Crystal & Symmetry & Functional & Remark & Electron mean free path at 295 K, as ρλ over the phonon-limited resistivity [nm] & Current-weighted electron mean free path at 295 K [nm] \\
\hline
B2 ScRu & No. 221 & RPBE + Boltzmann transport & the same calculation in r2SCAN missed its lab check & 7.52 & 9.03 \\
LiNi$_2$Si & No. 225 & PBEsol + Boltzmann transport & the same calculation in r2SCAN missed its lab check & 10.6 & 14.3 \\